Simulation summary

* abstraction HfI4(g) + SiH3(g) → HfI3(g) + SiH3I(g): ωB97M-V//ωB97X-D3(BJ) Eckart tunneling factor at the highest transition state (100 °C) 1, Eckart tunneling factor at the highest transition state (200 °C) 1, Eckart tunneling factor at the highest transition state (300 °C) 1, Eckart tunneling factor at the highest transition state (400 °C) 1
* amorphous HfO2 surface with an OH density of 6.7 nm⁻², reaction O-H* + Hf(NO3)4 → O-Hf(NO3)3* + HNO3, surface cell area 1.19 nm²: ωB97M-V//r2SCAN+rVV10 (remark: r2SCAN+rVV10 missed its lab check on barriers; one patch of a glass that a learned potential made) transition-state energy (relative to the separated reactants) -1.65 eV
* reaction Mo(CH2CHCH2)Cp(CO)* → MoCp(CO)* + CH2CHCH2* on Mo(321): RPBE//rev-vdW-DF2 (remark: this method puts whole depositions too far uphill) reaction energy (each species adsorbed separately) -1.13 eV
* β-trisilicon tetranitride, complex of a Si vacancy defect and a N vacancy defect, charge 0, spin 1/2, on the N site with 3 Si at a mean 1.73 Å, about Cs symmetry, nucleus: N with 3 Si at 1.70 to 1.75 Å, 2.7 Å from the atom with the most spin, mean of 2 alike: PBEsol on HSE06 geometries isotropic ¹⁴N hyperfine coupling a 4.74 MHz, axial ¹⁴N hyperfine coupling b (A∥ = a + 2b) 2.52 MHz, quadrupole coupling eQVzz/h of ¹⁴N -2.01 MHz, net spin on the atom (in its Voronoi cell) 0.047 electrons
* amorphous InGaZnO4 (cooled at 270 K/ps), O atom (bonded to 2 In and 1 Zn; to 2 In, 1 Ga and 1 Zn without the defect; 2.74 Å from the defect) at an O vacancy (charge +2; the missing O was bonded to 1 In, 1 Ga and 1 Zn; nearest metals Ga at 1.7 Å, Zn at 2.4 Å, In at 2.9 Å, Zn at 3.1 Å and In at 3.6 Å): HSE06 on r2SCAN geometries (remark: such values missed their lab check; a learned potential made the glass; the structure isn't a minimum in HSE06) quadrupole coupling C_Q of ¹⁷O 5.54 MHz
* the gas-phase dissociative ionization e⁻ + LaCl3(NHMe2) → LaCl3 + HNMe2⁺ + 2 e⁻: PBE0-D3(BJ)//ωB97X-D3(BJ) (remark: not checked against measurements) thermochemical threshold energy at 0 K 9.46 eV
* TMS-functionalized SiO2(101) (α-cristobalite, 2.4 OTMS and 2.4 OH per nm²), band of the O-H stretch of OH bonded to Si (3 modes per cell), 1.6 nm² surface cell: rev-vdW-DF2 (remark: not checked against measurements; one of several forms of this termination) infrared intensity (per cell, field normal to the surface) 13 km/mol
* bare Ru(0001) slab, phenol adsorbed, surface cell area 1.01 nm²: r2SCAN+rVV10 shortest distance from the molecule's C to the surface's Ru 2.16 Å, elongation of the molecule's most stretched C-C bond on adsorption 4 %, net Bader charge of the adsorbed molecule -0.35 e
* gaseous Ir(C2H4)2, name: bis(ethylene)iridium: ωB97M-V//ωB97X-D3(BJ) (remark: not checked against measurements; unsure, as CCSD(T) disagrees; includes a large, rough spin-orbit shift) vertical electron affinity 0.57 eV
* bare Co(0001), reaction Ru(EtCp)2 → C14H17Ru* + H* (by C-H scission; Ru(EtCp)2 = bis(ethylcyclopentadienyl)ruthenium) at a full inhibitor layer of (dimethylamino)trimethylsilane (bound by SiMe3(NMe2) → SiC5H14N* + ½ H2; 2.0 per nm²), 1.47 nm² cell, gas at 10 Pa: transition-state theory on r2SCAN+rVV10 (remark: not checked against measurements; assumes that the H is carried off; the inhibitors move aside, over an unknown barrier; with estimated vibrations) log10 of the net rate per site in s⁻¹, ignoring competing reactions (150 °C) -4.3, log10 of the net rate per site in s⁻¹, ignoring competing reactions (250 °C) -3.7, log10 of the net rate per site in s⁻¹, ignoring competing reactions (350 °C) -3.3
* O dangling bond (backed by two Al) with F in place of the O near the interface of amorphous Al2O3 on monolayer MoS2, in the amorphous Al2O3, 2.0 Å away from interface 2: r2SCAN+rVV10 (remark: one site in one model; not checked against measurements) passivation reaction energy (negative if exothermic) exchanging atoms with F2 molecules and O2 molecules (Fermi level at mid-gap of monolayer MoS2) -2.64 eV
* amorphous Al2O3 with 7.2 OH per nm², reaction C6H13S* + H2 → HexSH + H* at a full inhibitor layer of hexanethiol (bound by HexSH + OH* → C6H13S* + H2O; 4.5 per nm²), 1.11 nm² cell: ωB97M-V//r2SCAN+rVV10 (remark: r2SCAN+rVV10 missed its lab check on layers' densities and losses; one patch of a glass that a learned potential made; the slab has a lower form) transition-state energy (relative to the separated reactants) 1.91 eV, reaction energy (from the separated reactants to the separated products) 1.54 eV
* hexagonal gallium mononitride, N-on-Ga antisite, charge +1, spin 1/2, about C3v symmetry, nucleus: Ga with 4 N at 1.95 to 1.97 Å, 5.57 Å from the atom with the most spin: PBEsol on HSE06 geometries quadrupole coupling eQVzz/h of ⁶⁹Ga 5.64 MHz, net spin on the atom (in its Voronoi cell) 0.001 electrons
* the gas-phase protolysis MoOCl3 + CH3OH → MoO(CH3O)Cl2 + HCl: ωB97M-V//ωB97X-D3(BJ) (remark: this method missed its lab check on transition metals' reaction enthalpies) reaction enthalpy at 298 K -4.8 kJ/mol, Gibbs energy of reaction at 100 °C and 1 bar 3.6 kJ/mol, Gibbs energy of reaction at 200 °C and 1 bar 6.1 kJ/mol, Gibbs energy of reaction at 300 °C and 1 bar 8.6 kJ/mol, Gibbs energy of reaction at 400 °C and 1 bar 11.0 kJ/mol
* a parallel bilayer of ZrSe2 on GaSe in AbbA CaB stacking, sites lettered from the bottom, anions in capitals, strained to a common lattice: HSE06-D3(BJ) on r2SCAN+rVV10 geometries (remark: not checked against measurements; sensitive to the layer spacing, which this method didn't relax) energy relative to AbbA BcA stacking 19.09 meV per unit cell
* isolated C⁰–La⁰ atom pair, lowest state found, E(AB) − E(A) − E(B): scalar-relativistic PBE0 (remark: not checked against measurements) interaction energy (1 Å apart) 55.77 eV, interaction energy (1.1 Å apart) 32.44 eV, interaction energy (1.2 Å apart) 17.46 eV, interaction energy (1.3 Å apart) 8.081 eV, interaction energy (1.4 Å apart) 2.335 eV, interaction energy (1.5 Å apart) -1.146 eV